- O6Pd3Zn in Cmmm: CAM-B3LYP (remark: doubtful) onset of strong absorption (10 per μm) 4.554 eV, reflectance at 589 nm 21.57 %, refractive index at 589 nm 2.734, extinction coefficient at 589 nm 0.000, refractive index at 193 nm 2.946, extinction coefficient at 193 nm 2.174
- Cs2FH5Sn in I4mm, in the Rb2SnH5F lattice: DFT-HSE06 onset of strong absorption (10 per μm) 5.536 eV, reflectance at 589 nm 8.157 %, refractive index at 589 nm 1.800, extinction coefficient at 589 nm 0.000, refractive index at 193 nm 2.196, extinction coefficient at 193 nm 0.578
- PtGe2O4 in P21/c: rev-vdW-DF2 onset of strong absorption (10 per μm) 1.713 eV, reflectance at 589 nm 27.65 %, refractive index at 589 nm 2.978, extinction coefficient at 589 nm 0.801, refractive index at 193 nm 2.021, extinction coefficient at 193 nm 1.554
- C5CrSi2Ti2 in P3m1: DFT-r2SCAN onset of strong absorption (10 per μm) 0.623 eV, reflectance at 589 nm 34.96 %, refractive index at 589 nm 3.526, extinction coefficient at 589 nm 1.096, refractive index at 193 nm 1.810, extinction coefficient at 193 nm 1.829
- Ge2C3 in C2/m, on the lattice of Si2C3: DFT-r2SCAN onset of strong absorption (10 per μm) 2.829 eV, reflectance at 589 nm 29.65 %, refractive index at 589 nm 3.390, extinction coefficient at 589 nm 0.043, refractive index at 193 nm 3.314, extinction coefficient at 193 nm 1.973
- HfO2 in Pa-3: DFT-HSE06 onset of strong absorption (10 per μm) 6.494 eV, reflectance at 589 nm 12.80 %, refractive index at 589 nm 2.114, extinction coefficient at 589 nm 0.000, refractive index at 193 nm 3.098, extinction coefficient at 193 nm 0.066; vs measured: HfO2 (phase not stated): refractive index = 1.95 (infrared)
- Pb3STe3Zn in R3m, in the Cd3ZnSTe3 lattice: r²SCANh (remark: doubtful: a control may not isolate what it is meant to, or may not be quite as described) onset of strong absorption (10 per μm) 1.147 eV, reflectance at 589 nm 40.13 %, refractive index at 589 nm 4.271, extinction coefficient at 589 nm 0.869, refractive index at 193 nm 1.266, extinction coefficient at 193 nm 2.224
- NaGaTe2 in P-4m2, on the lattice of AgGaTe2: DFT-r2SCAN onset of strong absorption (10 per μm) 2.785 eV, reflectance at 589 nm 23.53 %, refractive index at 589 nm 2.845, extinction coefficient at 589 nm 0.311, refractive index at 193 nm 1.991, extinction coefficient at 193 nm 2.180
- As4Mg2SiSn in I-4, under biaxial strain of -2% in the (100) plane: DFT-PBEsol onset of strong absorption (10 per μm) 1.822 eV, reflectance at 589 nm 41.56 %, refractive index at 589 nm 4.312, extinction coefficient at 589 nm 1.139, refractive index at 193 nm 1.248, extinction coefficient at 193 nm 2.429
- CaO8P2Ti in C2/m: DFT-HSE06 onset of strong absorption (10 per μm) 4.743 eV, reflectance at 589 nm 8.574 %, refractive index at 589 nm 1.828, extinction coefficient at 589 nm 0.000, refractive index at 193 nm 1.772, extinction coefficient at 193 nm 0.252
- Mg2O6Sn3Zn in Pm: TPSSh onset of strong absorption (10 per μm) 2.570 eV, reflectance at 589 nm 19.68 %, refractive index at 589 nm 2.595, extinction coefficient at 589 nm 0.019, refractive index at 193 nm 1.980, extinction coefficient at 193 nm 1.203
- FHMg in Pmn21: GW (G0W0@PBE) onset of strong absorption (10 per μm) 8.539 eV, reflectance at 589 nm 3.838 %, refractive index at 589 nm 1.487, extinction coefficient at 589 nm 0.000, refractive index at 193 nm 1.641, extinction coefficient at 193 nm 0.000